Computed values

Task: estimate the r2SCAN+D4 result for Ge5Te6 in R-3m.
Answer: computed band gap 0.00 eV